Simulation summary

Task: estimate the rev-vdW-DF2 result for SiH3CH3(ad) → SiH2CH3(ad) + H(ad) on Ni/Si-terminated NiSi(111) precovered with CO at 8.6 × 10¹⁴ cm⁻² (lateral cell area: 1.16 nm²) (remark: the surface itself rearranges).
Answer: Si-H distance in the transition state (breaking bond) 1.91 Å, magnitude of the transition state's imaginary frequency (rigid slab) 170 cm-1, net Bader charge on the adsorbate in the transition state -0.24 e and zero-point correction to the forward barrier -0.07 eV